First-principles data

With PBE, we obtain for Ni$_{2}$Cu$_{2}$Al [#139] a volume per atom of 12 Å³/atom.